DFT results

Sm₇Rh₃ in No. 186; DFT-r2SCAN; states at the Fermi level per eV per atom of its element (Sm 5d) 1.04; states at the Fermi level per eV per atom of its element (Rh 4d) 0.24
Y₂Au₃Al₄Si in No. 115; DFT-r2SCAN; states at the Fermi level per eV per atom of its element (Y 4d) 0.63; states at the Fermi level per eV per atom of its element (Au 5d) 0.074; states at the Fermi level per eV per atom of its element (Al 3p) 0.25; states at the Fermi level per eV per atom of its element (Si 3p) 0.19
Zr5MnSb3 in P-62m; DFT-r2SCAN; states at the Fermi level per eV per atom of its element (Zr 4d) 0.71; states at the Fermi level per eV per atom of its element (Mn 3d) 0.94; states at the Fermi level per eV per atom of its element (Sb 5s) 0.009; states at the Fermi level per eV per atom of its element (Sb 5p) 0.069
Sr4Sn5Ge2 in P2/m; DFT-r2SCAN; states at the Fermi level per eV per atom of its element (Sr 4d) 0.39; states at the Fermi level per eV per atom of its element (Sn 5s) 0.059; states at the Fermi level per eV per atom of its element (Sn 5p) 0.40; states at the Fermi level per eV per atom of its element (Ge 4s) 0.073; states at the Fermi level per eV per atom of its element (Ge 4p) 0.28
Sc₃RhIn₂AlGe₂ in No. 38; DFT-r2SCAN; states at the Fermi level per eV per atom of its element (Sc 3d) 0.64; states at the Fermi level per eV per atom of its element (Rh 4d) 0.25; states at the Fermi level per eV per atom of its element (In 5s) 0.015; states at the Fermi level per eV per atom of its element (In 5p) 0.18; states at the Fermi level per eV per atom of its element (Al 3p) 0.13; states at the Fermi level per eV per atom of its element (Ge 4s) 0.017
Hf₄AuAlC₂ in No. 187; DFT-r2SCAN; states at the Fermi level per eV per atom of its element (Hf 5d) 0.81; states at the Fermi level per eV per atom of its element (Au 5d) 0.13; states at the Fermi level per eV per atom of its element (Al 3p) 0.23; states at the Fermi level per eV per atom of its element (C 2p) 0.14
Sr₆Sb₂PS in No. 14; r2SCAN+rVV10; states at the Fermi level per eV per atom of its element (Sr 4d) 0.28; states at the Fermi level per eV per atom of its element (Sb 5s) 0.009; states at the Fermi level per eV per atom of its element (Sb 5p) 0.075; states at the Fermi level per eV per atom of its element (P 3p) 0.030; states at the Fermi level per eV per atom of its element (S 3p) 0.016
Y₂Pd₅Ga in No. 107; DFT-r2SCAN; states at the Fermi level per eV per atom of its element (Y 4d) 0.27; states at the Fermi level per eV per atom of its element (Pd 4d) 0.13; states at the Fermi level per eV per atom of its element (Ga 4s) 0.088; states at the Fermi level per eV per atom of its element (Ga 4p) 0.47
Cs₂Co₃FeF₁₂ in No. 166; r2SCAN+U; states at the Fermi level per eV per atom of its element (Co 3d) 0.67; states at the Fermi level per eV per atom of its element (Fe 3d) 0.002; states at the Fermi level per eV per atom of its element (F 2p) 0.036
Hf3VIr12 in P4/mmm; DFT-r2SCAN; states at the Fermi level per eV per atom of its element (Hf 5d) 0.19; states at the Fermi level per eV per atom of its element (V 3d) 0.45; states at the Fermi level per eV per atom of its element (Ir 5d) 0.58
La₆As₂PTe₃ in No. 12; r2SCAN+rVV10; states at the Fermi level per eV per atom of its element (La 5d) 0.66; states at the Fermi level per eV per atom of its element (La 4f) 0.094; states at the Fermi level per eV per atom of its element (As 4s) 0.002; states at the Fermi level per eV per atom of its element (As 4p) 0.063; states at the Fermi level per eV per atom of its element (P 3p) 0.049; states at the Fermi level per eV per atom of its element (Te 5s) 0.002
La₂CuAu₂ in No. 12; DFT-r2SCAN; states at the Fermi level per eV per atom of its element (La 5d) 1.18; states at the Fermi level per eV per atom of its element (La 4f) 0.13; states at the Fermi level per eV per atom of its element (Cu 3d) 0.065; states at the Fermi level per eV per atom of its element (Au 5d) 0.061